Calculated properties

InGaZnO₄ quenched into the amorphous state at 270 K ps⁻¹, metal with a share of the trapped electrons at an O vacancy (charge 0); DFT-r2SCAN (remark: such values missed their lab check; a learned potential made the glass; some sites may ionize in a larger cell; some sites aren't minima in HSE06; some sites include a lasting rearrangement of the glass); magnitude of the ⁷¹Ga quadrupole coupling constant C_Q, averaged over 20 sites where the metal is Ga: 19.3 MHz; minimum magnitude of C_Q(⁷¹Ga) over 20 such Ga sites: 7.4 MHz; largest absolute ⁷¹Ga NQCC (C_Q) across 20 sites where that atom is Ga: 33.8 MHz; 1σ spread in the absolute ⁷¹Ga quadrupole coupling constant C_Q across 20 sites where the atom is Ga: 6.3 MHz; size of the quadrupole coupling C_Q of ⁷¹Ga (mean over the 16 sites where it's bonded to 3 O): 19.6 MHz; size of the quadrupole coupling C_Q of ⁷¹Ga (mean over the 4 sites where it's bonded to 4 O): 18.0 MHz